Calculated properties

1. silicon-doped wurtzite AlN (12.5% of the cation sites) with 4.17% compensating cation vacancies, stress-free, single Al40Si6N48 special quasirandom structure, collective polarization reversal through the hexagonal-BN-like intermediate: r²SCAN (remark: the same calculation in r2SCAN+rVV10 missed its lab check; real films switch at far lower fields) theoretical intrinsic coercivity from the steepest slope of the polarization-reversal path, forward 32.0 MV/cm, intrinsic coercive field for backward switching, from the steepest slope of the energy path 31.0 MV/cm
2. Pca2_1 ZrO2:(Gd,Sc) with 6.25% Gd and 6.25% Sc on the cation sublattice and 3.12% charge-compensating V_O on the O sublattice, cell relaxed to zero stress, single Zr28Gd2Sc2O62 SQS, all units switched together through Pbcm, oxygen penetrating the cation planes: PBEsol (remark: the same calculation in r2SCAN+rVV10 missed its lab check; a more distorted form of the stress-free polar phase is lower; real films switch at far lower fields) theoretical intrinsic coercivity from the steepest slope of the polarization-reversal path, forward 16.9 MV/cm, intrinsic coercive field for backward switching, from the steepest slope of the energy path 16.9 MV/cm
3. lanthanum-doped Hf0.5Zr0.5O2 in the polar Pca2_1 phase, La on 6.25% of cation sites with compensating V_O on 1.56% of O sites, (111)-oriented film at +1% epitaxial strain, biaxial, one Hf15Zr15La2O63 special quasirandom structure, uniform switching through the t-phase: LDA (remark: the same calculation in r2SCAN+rVV10 missed its lab check; the tetragonal structure is no minimum here, so the path may pass by others; real films switch at far lower fields) theoretical intrinsic coercivity from the steepest slope of the polarization-reversal path, forward 9.5 MV/cm, intrinsic coercive field for backward switching, from the steepest slope of the energy path 5.7 MV/cm
4. barium-doped ZrO2 in the polar Pca2_1 phase, Ba on 3.12% of cation sites with compensating V_O on 1.56% of O sites, (111) thin film, in-plane biaxial strain -3%, one Zr31BaO63 quasirandom supercell, homogeneous ferroelectric switching along the Pbcm path in which O²⁻ penetrates the cation planes: r2SCAN+rVV10 (remark: this method missed its lab check; real films switch at far lower fields) theoretical intrinsic coercivity from the steepest slope of the polarization-reversal path, forward 12.4 MV/cm, intrinsic coercive field for backward switching, from the steepest slope of the energy path 14.4 MV/cm
5. manganese-doped Hf0.5Zr0.5O2 in the polar Pca2_1 phase, Mn on 6.25% of cation sites with compensating V_O on 3.12% of O sites, cell relaxed to zero stress, single Hf15Zr15Mn2O62 SQS, all units switched together via the tetragonal structure: r2SCAN+rVV10 (remark: this method missed its lab check; real films switch at far lower fields) theoretical intrinsic coercivity from the steepest slope of the polarization-reversal path, forward 10.2 MV/cm, intrinsic coercive field for backward switching, from the steepest slope of the energy path 6.6 MV/cm
6. antimony-doped Hf0.5Zr0.5O2 in the polar Pca2_1 phase, Sb on 6.25% of cation sites with compensating V_O on 1.56% of O sites, cell relaxed to zero stress, single Hf15Zr15Sb2O63 SQS, all units switched together via the tetragonal structure: PBEsol (remark: the same calculation in r2SCAN+rVV10 missed its lab check; the tetragonal structure is distorted; real films switch at far lower fields) theoretical intrinsic coercivity from the steepest slope of the polarization-reversal path, forward 18.7 MV/cm, intrinsic coercive field for backward switching, from the steepest slope of the energy path 6.6 MV/cm
7. manganese-doped ZrO2 in the polar Pca2_1 phase, Mn on 9.38% of cation sites with compensating V_O on 4.69% of O sites, cell relaxed to zero stress, single Zr29Mn3O61 SQS, all units switched together through Pbcm, oxygen penetrating the cation planes: r²SCAN (remark: the same calculation in r2SCAN+rVV10 missed its lab check; a more distorted form of the stress-free polar phase is lower; real films switch at far lower fields) theoretical intrinsic coercivity from the steepest slope of the polarization-reversal path, forward 17.5 MV/cm, intrinsic coercive field for backward switching, from the steepest slope of the energy path 12.7 MV/cm
8. polar orthorhombic (Pca21) ZrO2 with Sr on 3.12% of the cation sites and compensating vacancies on 1.56% of the O sites, (111) film at +1% biaxial strain, one quasi-random Zr31SrO63 cell, uniform polarization reversal with oxygen crossing the cation planes, through Pbcm: PBEsol (remark: the same calculation in r2SCAN+rVV10 missed its lab check; real films switch at far lower fields) theoretical intrinsic coercivity from the steepest slope of the polarization-reversal path, forward 16.4 MV/cm, intrinsic coercive field for backward switching, from the steepest slope of the energy path 14.9 MV/cm
9. Gd-substituted wurtzite Ga0.75Sc0.25N (8.33% cation-site substitution), stress-free, single Ga32Sc12Gd4N48 special quasirandom structure, collective polarization reversal through the hexagonal-BN-like intermediate: r2SCAN+rVV10 (remark: this method missed its lab check; real films switch at far lower fields) theoretical intrinsic coercivity from the steepest slope of the polarization-reversal path, forward 22.2 MV/cm, intrinsic coercive field for backward switching, from the steepest slope of the energy path 21.5 MV/cm
10. Pca2_1 HfO2:(La,Ce) with 6.25% La and 3.12% Ce on the cation sublattice and 1.56% charge-compensating V_O on the O sublattice, zero external stress, one special quasi-random Hf29La2CeO63 cell, domain-wall-free switching with interchange of the spacer and polar layers: r2SCAN+rVV10 (remark: this method missed its lab check; another path to the same state is lower; real films switch at far lower fields) theoretical intrinsic coercivity from the steepest slope of the polarization-reversal path, forward 14.8 MV/cm, intrinsic coercive field for backward switching, from the steepest slope of the energy path 12.3 MV/cm
11. wurtzite AlN with 8.33% Mg and 8.33% Ti on the cation sublattice, stress-free, single Al40Mg4Ti4N48 special quasirandom structure, collective polarization reversal through the hexagonal-BN-like intermediate: PBEsol (remark: the same calculation in r2SCAN+rVV10 missed its lab check; real films switch at far lower fields) theoretical intrinsic coercivity from the steepest slope of the polarization-reversal path, forward 18.3 MV/cm, intrinsic coercive field for backward switching, from the steepest slope of the energy path 17.2 MV/cm
12. wurtzite Ga0.75Sc0.25N with Gd on 16.7% of the cation sites, stress-free, one quasi-random Ga28Sc12Gd8N48 cell, uniform polarization reversal through the layered hexagonal structure: PBEsol (remark: the same calculation in r2SCAN+rVV10 missed its lab check; real films switch at far lower fields) theoretical intrinsic coercivity from the steepest slope of the polarization-reversal path, forward 15.4 MV/cm, intrinsic coercive field for backward switching, from the steepest slope of the energy path 16.5 MV/cm
13. titanium-doped Hf0.5Zr0.5O2 in the polar Pca2_1 phase, Ti on 6.25% of cation sites, (111) thin film, in-plane biaxial strain +2%, one Hf15Zr15Ti2O64 quasirandom supercell, homogeneous ferroelectric switching along the Pbcm path in which O²⁻ penetrates the cation planes: PBEsol (remark: the same calculation in r2SCAN+rVV10 missed its lab check; real films switch at far lower fields) theoretical intrinsic coercivity from the steepest slope of the polarization-reversal path, forward 14.9 MV/cm, intrinsic coercive field for backward switching, from the steepest slope of the energy path 15.8 MV/cm
14. Gd-substituted wurtzite Al0.83Sc0.17N (12.5% cation-site substitution), stress-free, single Al34Sc8Gd6N48 special quasirandom structure, collective polarization reversal through the hexagonal-BN-like intermediate: r²SCAN (remark: the same calculation in r2SCAN+rVV10 missed its lab check; real films switch at far lower fields) theoretical intrinsic coercivity from the steepest slope of the polarization-reversal path, forward 20.1 MV/cm, intrinsic coercive field for backward switching, from the steepest slope of the energy path 22.5 MV/cm
15. bismuth-doped HfO2 in the polar Pca2_1 phase, Bi on 6.25% of cation sites with compensating V_O on 1.56% of O sites, cell relaxed to zero stress, single Hf30Bi2O63 SQS, all units switched together via the tetragonal structure: PBEsol (remark: the same calculation in r2SCAN+rVV10 missed its lab check; the tetragonal structure is distorted; real films switch at far lower fields) theoretical intrinsic coercivity from the steepest slope of the polarization-reversal path, forward 16.3 MV/cm, intrinsic coercive field for backward switching, from the steepest slope of the energy path 11.7 MV/cm
16. wurtzite GaN with Sc on 33.3% of the cation sites, (0001) film at +1% biaxial strain, one quasi-random Ga32Sc16N48 cell, uniform polarization reversal through the layered hexagonal structure: LDA (remark: the same calculation in r2SCAN+rVV10 missed its lab check; real films switch at far lower fields) theoretical intrinsic coercivity from the steepest slope of the polarization-reversal path, forward 21.3 MV/cm, intrinsic coercive field for backward switching, from the steepest slope of the energy path 21.3 MV/cm